r2SCAN gives Ga3Au5Ba [Cmcm, no. 63] an average Bader volume of Ba of 27.1 Å³, an average Bader volume of Au of 23.4 Å³ and an average Bader volume of Ga of 14.8 Å³. r2SCAN predicts that Al9Au4La11 [Cmmm, no. 65] has an average Bader volume of La of 24.4 Å³, an average Bader volume of Au of 29.1 Å³ and an average Bader volume of Al of 28.2 Å³. r2SCAN+rVV10 predicts that Ba2SiTe5 [Cm, no. 8] has an average Bader volume of Ba of 29.8 Å³, an average Bader volume of Si of 16.3 Å³ and an average Bader volume of Te of 46.1 Å³. r2SCAN gives tetragonal samarium orthovanadate [I4_1/amd, no. 141] an average Bader volume of Sm of 14.8 Å³, an average Bader volume of V of 7.5 Å³ and an average Bader volume of O of 15.5 Å³. r2SCAN gives Ru5TiSc4 [P4/mmm, no. 123] an average Bader volume of Sc of 9.9 Å³, an average Bader volume of Ti of 9.5 Å³ and an average Bader volume of Ru of 21.9 Å³. r2SCAN+rVV10 predicts that C32H28N2O6S2 [P-1, no. 2] has an average Bader volume of C of 9.4 Å³, an average Bader volume of H of 6.7 Å³, an average Bader volume of O of 16.0 Å³, an average Bader volume of N of 11.1 Å³ and an average Bader volume of S of 24.3 Å³. r2SCAN gives Ca2Pt2Ga3Sn [Cm] an average Bader volume of Ca of 13.5 Å³, an average Bader volume of Pt of 26.1 Å³, an average Bader volume of Ga of 18.5 Å³ and an average Bader volume of Sn of 24.8 Å³. r2SCAN predicts that SnCrAuS3 [Cmcm, no. 63] has an average Bader volume of Au of 24.2 Å³, an average Bader volume of Cr of 10.1 Å³, an average Bader volume of Sn of 19.9 Å³ and an average Bader volume of S of 23.4 Å³. r2SCAN predicts that CrY2B6 [Pbam, no. 55] has an average Bader volume of Y of 12.6 Å³, an average Bader volume of Cr of 10.4 Å³ and an average Bader volume of B of 10.0 Å³. r2SCAN predicts that Al6TiSc [P-6m2, no. 187] has an average Bader volume of Sc of 11.4 Å³, an average Bader volume of Ti of 12.6 Å³ and an average Bader volume of Al of 17.8 Å³. r2SCAN+rVV10 gives C16H18CdN12O2S2 [P-1] an average Bader volume of Cd of 14.8 Å³, an average Bader volume of C of 9.3 Å³, an average Bader volume of O of 18.8 Å³, an average Bader volume of N of 15.1 Å³, an average Bader volume of H of 4.7 Å³ and an average Bader volume of S of 29.9 Å³. r2SCAN predicts that FeMnCaGe2 [I-4m2, no. 119] has an average Bader volume of Ca of 13.6 Å³, an average Bader volume of Mn of 14.1 Å³, an average Bader volume of Fe of 15.0 Å³ and an average Bader volume of Ge of 23.6 Å³. r2SCAN gives Co2BaGe2 [Fddd, no. 70] an average Bader volume of Ba of 25.4 Å³, an average Bader volume of Co of 15.4 Å³ and an average Bader volume of Ge of 21.2 Å³. r2SCAN gives SnPdCa2 [Amm2, no. 38] an average Bader volume of Ca of 16.2 Å³, an average Bader volume of Pd of 37.1 Å³ and an average Bader volume of Sn of 41.4 Å³. r2SCAN+rVV10 gives SnAg2CsCl8 [P-1, no. 2] an average Bader volume of Cs of 37.5 Å³, an average Bader volume of Ag of 19.4 Å³, an average Bader volume of Sn of 12.3 Å³ and an average Bader volume of Cl of 29.7 Å³. r2SCAN predicts that Bi4Ni3Hf3 [I-43d, no. 220] has an average Bader volume of Hf of 15.8 Å³, an average Bader volume of Ni of 15.7 Å³ and an average Bader volume of Bi of 26.1 Å³. r2SCAN gives Zn6Au3Y2 [P-62m, no. 189] an average Bader volume of Y of 16.0 Å³, an average Bader volume of Au of 26.8 Å³ and an average Bader volume of Zn of 15.6 Å³. r2SCAN predicts that Cu2YbGe2 [I4/mmm, no. 139] has an average Bader volume of Yb of 16.0 Å³, an average Bader volume of Cu of 14.2 Å³ and an average Bader volume of Ge of 19.6 Å³. r2SCAN gives Fe12Gd2P7 [Pm, no. 6] an average Bader volume of Gd of 15.2 Å³, an average Bader volume of Fe of 10.8 Å³ and an average Bader volume of P of 16.0 Å³. r2SCAN predicts that Zn2AgMgY4 [R-3m, no. 166] has an average Bader volume of Y of 18.7 Å³, an average Bader volume of Mg of 18.0 Å³, an average Bader volume of Ag of 32.2 Å³ and an average Bader volume of Zn of 33.5 Å³. r2SCAN gives KNaMnH9 [Pnma] an average Bader volume of K of 20.4 Å³, an average Bader volume of Na of 9.2 Å³, an average Bader volume of Mn of 8.5 Å³ and an average Bader volume of H of 8.1 Å³. r2SCAN predicts that In2IrZr6 [P-62m, no. 189] has an average Bader volume of Zr of 18.6 Å³, an average Bader volume of Ir of 28.6 Å³ and an average Bader volume of In of 29.6 Å³. r2SCAN gives Sn3Cu2Ca2 [Cmcm, no. 63] an average Bader volume of Ca of 14.7 Å³, an average Bader volume of Cu of 17.7 Å³ and an average Bader volume of Sn of 32.3 Å³. r2SCAN predicts that MnCr3Zr2 [C2/m, no. 12] has an average Bader volume of Zr of 16.1 Å³, an average Bader volume of Cr of 16.6 Å³ and an average Bader volume of Mn of 17.5 Å³.